Calculated properties

Formula & Symmetry & System & Functional & Remark & Result \\
\hline
CdPb$_3$SeTe$_3$ & Cm & +1% biaxial strain in the (001) plane & DFT (r2SCAN) & - & mean electron effective mass 0.20 electron masses \\
AgAlInSc & Pmmm & +0.75% uniaxial strain along [010] & SCAN+rVV10 & - & density of states within about 0.2 eV of the Fermi level 0.484 states/eV per atom; mean Fermi velocity 6.618 10⁵ m/s; energy relative to the unstrained cell 0.271 meV/atom; uniaxial stress, positive in tension 0.940 GPa \\
MoNb$_3$W$_4$ & P4/mmm & -3% uniaxial strain along [110] & DFT (r2SCAN) & doubtful: two programs disagree under PBEsol & refractive index at 589 nm 3.343; extinction coefficient at 589 nm 3.535 \\
N$_2$NbZr & C2/m & - & PET-OMat-S (machine-learned potential) & - & volume 11.6 Å³ per atom \\